{"compound": "Al(N(CH3)2)2 adsorbed on Al/Cu-terminated η2-CuAl(001) (axes b < c < a)", "method": "rev-vdW-DF2", "shortest Al-Al bond length at the adsorbate/surface interface [Å]": 2.51, "shortest Al–Cu bond length between adsorbate and surface [Å]": 2.61, "shortest N–Al bond length between adsorbate and surface [Å]": 2.06, "adsorbate Al–N bond length [Å]": 1.95, "adsorbate C–N bond length [Å]": 1.48}
{"compound": "Al(CH3CH(CH2)CH3)(iPr-amd) adsorbed on Al-terminated Ni2Al3(10-11)", "system": "iPr-amd: N,N'-diisopropylacetamidinate", "method": "rev-vdW-DF2", "shortest Al-Al bond length at the adsorbate/surface interface [Å]": 2.55, "shortest C–Al bond length between adsorbate and surface [Å]": 2.07, "shortest N–Al bond length between adsorbate and surface [Å]": 2.01, "max. Al-C bond length (adsorbate) [Å]": 2.51, "largest C-C bond length inside the adsorbate [Å]": 1.54, "adsorbate Al–N bond length [Å]": 1.98}
{"compound": "AlH(CH3) adsorbed on Al-terminated γ-TiAl(110) precovered with 17.5 Al per nm²", "system": "1.37 nm² cell", "method": "rev-vdW-DF2", "shortest Al-Al bond length at the adsorbate/surface interface [Å]": 2.72, "shortest H–Al bond length between adsorbate and surface [Å]": 1.73, "adsorbate Al–C bond length [Å]": 1.97, "adsorbate C–H bond length [Å]": 1.10, "adsorbate Al–H bond length [Å]": 1.78}
{"compound": "AlH3(N(CH3)3) adsorbed on Al-terminated RuAl(100) precovered with 1.9 dmbd per nm²", "system": "1.61 nm² cell, dmbd: 2,3-dimethylbutadiene", "method": "rev-vdW-DF2", "shortest Al-Al bond length at the adsorbate/surface interface [Å]": 2.60, "shortest Al–Ru bond length between adsorbate and surface [Å]": 2.69, "shortest H–Al bond length between adsorbate and surface [Å]": 1.75, "adsorbate Al–N bond length [Å]": 2.10, "adsorbate C–N bond length [Å]": 1.49, "max. Al-H bond length (adsorbate) [Å]": 1.81}